Computed values

ZrRhAl5 in P4/mmm, neutral Rh interstitial, 28-atom cell / BLYP / density of states within about 0.4 eV of the Fermi level 0.305 states/eV per atom
V2Pd in No. 129 / r²SCAN / density of states within about 0.4 eV of the Fermi level 0.895 states/eV per atom / shear modulus (Hill average) 52.79 GPa / Young's modulus (Hill average) 145.1 GPa / elastic constant C11 266.0 GPa / elastic constant C12 157.2 GPa / elastic constant C13 159.5 GPa
Sr3Rh8B6 in No. 69, C-for-B substitution (C_B) (5-fold site), 1 in 12 / GGA-PBEsol / density of states within about 0.4 eV of the Fermi level 0.261 states/eV per atom
Ca2CoCuN2 in No. 47 / GGA-PBEsol / density of states within about 0.4 eV of the Fermi level 0.434 states/eV per atom / largest spin moment on one atom 0.807 μB
Co3Si in Fm-3m, Al substituting for Si, 1 in 8 / HSE / density of states within about 0.4 eV of the Fermi level 0.182 states/eV per atom / spin polarisation near the Fermi level 33.42 % / net spin moment of the cell 35 μB / largest spin moment on one atom 2.119 μB
Ti8C3N2 in No. 12, neutral C-on-N antisite (C_N), 26-atom cell / r²SCAN+rVV10 / density of states within about 0.4 eV of the Fermi level 0.448 states/eV per atom
Sc2Pt3CuSi4 in P-4m2, Ag substituting for Pt (12-fold site), 1 in 12 / GGA-PBEsol / density of states within about 0.4 eV of the Fermi level 0.432 states/eV per atom
CuSn2Sb3 in No. 9, In-for-Sn substitution (In_Sn) (site 2 of 2), 1 in 12 / r²SCAN / density of states within about 0.4 eV of the Fermi level 0.173 states/eV per atom
LaAg2Si2 in No. 139, Al-for-Si substitution (Al_Si), 1 in 10 / r²SCAN+SOC / density of states within about 0.4 eV of the Fermi level 0.275 states/eV per atom
Ta3WCu4Al4 in No. 8, neutral Ta monovacancy (V_Ta) (next to 5 Al, 7 Cu, 3 Ta and 1 W), 36-atom cell / LDA / density of states within about 0.4 eV of the Fermi level 0.482 states/eV per atom
V6SnGe in Pm-3 / LDA / density of states within about 0.4 eV of the Fermi level 1.347 states/eV per atom
Ti4C2SbP in P-6m2, Pb substituting for Sb, 1 in 4 / LDA / density of states within about 0.4 eV of the Fermi level 0.474 states/eV per atom